Computed values

## silver niobium chloride Ag₆NbCl₁₂ [R3̄, no. 148]
r2SCAN+rVV10 results
density of states at the Fermi energy: 0.47 per eV per atom

## Fe-Co-Al compound FeCo₂Al₃ [P4/mmm, no. 123]
r²SCAN results
worst-axis ρ_0λ: 22.9 ×10⁻¹⁶ Ω m²

## Cd₄TeSe₃ [P4̄3m, no. 215]
r2SCAN+rVV10 results
modulus of rigidity: 14.0 GPa
Young's modulus: 38.6 GPa
Poisson's ratio: 0.37
crystallographic density D_x: 5.66 g cm⁻³
bulk modulus: 50.8 GPa
universal anisotropy index A^U: 1.2

## C17H16OS [P-1]
r2SCAN+rVV10 results
energy above hull (E_hull): 154 meV per atom
cohesive energy (E_coh): 5.05 eV per atom
crystallographic density D_x: 1.37 g cm⁻³

## SrPb2(BO3)2 [P-3]
r2SCAN+rVV10 results
electric field gradient V_zz at B: 2.63 ×10²¹ V/m²
quadrupole asymmetry parameter for boron: 0.00
B NQCC (absolute value): 2.58 MHz
maximum boron nuclear quadrupole resonance (NQR) frequency: 1.29 MHz
electric field gradient V_zz at O: 6.34 ×10²¹ V/m²
quadrupole asymmetry parameter for oxygen: 0.95

## Ni-Pt-Bi compound NiPtBi [P3̄m1, no. 164]
r2SCAN+rVV10 results
C_abs/V of a small sphere in water (400–700 nm): 15 μm²/μm³
C_abs/V of a small sphere in water (700–1350 nm): 4.0 μm²/μm³

## potassium indium iodide KInI₂ [P4/mmm, no. 123]
HSE results
computed band gap: 1.9 eV

## RbTiSnCl6 [C2]
r2SCAN+U+rVV10 results
electron density-of-states effective mass: 9.1 m0
effective conduction band density of states (300 K): 6.9e+20 per cm³
separation between the lowest conduction band and the next one of the same spin: 0.01 eV
energy separation to the opposite-spin conduction band minimum: 0.65 eV
effective hole mass: 7.6 m0
hole DOS mass m_dh: 6.0 m0